Q: What does HSE03 give for neutral La_i in LaAuSi [P6_3/mmc] (24-site supercell)?
A: The density of states within about 0.4 eV of the Fermi energy is 0.405 states/eV per atom.

Task: estimate the HSE06+D3(BJ) result for Hf3VS8 [P2/m].
Answer: density of states within about 0.4 eV of the Fermi energy 0.024 states/eV per atom, near-EF spin polarization 58.10 % and maximum spin magnetic moment on a single atom 1.096 μB

Q: What does MS2 give for Si_C in orthorhombic Mo2C (Si doping level: 25%)?
A: The density of states within about 0.4 eV of the Fermi energy is 0.625 states/eV per atom.

Task: estimate the PBEsol result for a neutral Mg-on-Sc antisite (site 1 of 2) in Mg3Sc6O [R-3m] (40-atom cell).
Answer: density of states within about 0.4 eV of the Fermi energy 1.269 states/eV per atom

Q: What does LAK give for YScAlIn3Te6 [C2]?
A: The density of states within about 0.4 eV of the Fermi energy is 0.186 states/eV per atom.

Q: What does r2SCAN+rVV10 give for Mn_Nb in cubic perovskite BaNbO3 [Pm-3m] (Mn doping level: 25%)?
A: The density of states within about 0.4 eV of the Fermi energy is 0.203 states/eV per atom, the near-EF spin polarization is -47.64 %, the net magnetic moment of the simulation cell (spin only) is 4 μB and the maximum spin magnetic moment on a single atom is 4.277 μB.

Task: estimate the r²SCAN result for neutral V_Hf (site 3 of 3) in Hf5Ga2C3 [P-1] (30-site supercell).
Answer: density of states within about 0.4 eV of the Fermi energy 0.270 states/eV per atom

Task: estimate the HSE06 result for In_Ge in MnGaGe [P4/nmm] (substituted fraction x = 1/8).
Answer: density of states within about 0.4 eV of the Fermi energy 0.274 states/eV per atom, near-EF spin polarization -5.31 % and maximum spin magnetic moment on a single atom 4.006 μB

Q: What does PBEsol give for neutral Ba_Sr in Ba2SrCa [F-43m] (32-site supercell)?
A: The density of states within about 0.4 eV of the Fermi energy is 1.416 states/eV per atom.

Q: What does HSE06 give for LaNiBi [P6_3/mmc]?
A: The density of states within about 0.4 eV of the Fermi energy is 0.336 states/eV per atom.

Q: What does MS0 give for Sn substituting for In in antiperovskite Sc3InN [Pm-3m] (1 in 7)?
A: The density of states within about 0.4 eV of the Fermi energy is 0.481 states/eV per atom.

Q: What does PBEsol give for In_Ga in Ni2GaGeO6 [R3] (substituted fraction x = 1/4)?
A: The density of states within about 0.4 eV of the Fermi energy is 0.258 states/eV per atom, the near-EF spin polarization is 65.80 %, the net magnetic moment of the simulation cell (spin only) is 12 μB and the maximum spin magnetic moment on a single atom is 1.268 μB.

Task: estimate the MGGAC result for Se substituting for As in BaAg4As2 [P42/mnm] (1 in 8).
Answer: density of states within about 0.4 eV of the Fermi energy 0.168 states/eV per atom

Q: What does r²SCAN give for ScTi2InC [P4/mmm]?
A: The density of states within about 0.4 eV of the Fermi energy is 0.650 states/eV per atom.

Q: What does AM05 give for BaV2P2 [I4/mmm]?
A: The density of states within about 0.4 eV of the Fermi energy is 0.700 states/eV per atom.

Q: What does HSE06+D3(BJ) give for Nb_Mo (site 1 of 2) in WTiMo2S8 [P3m1] (substituted fraction x = 1/6)?
A: The density of states within about 0.4 eV of the Fermi energy is 0.126 states/eV per atom.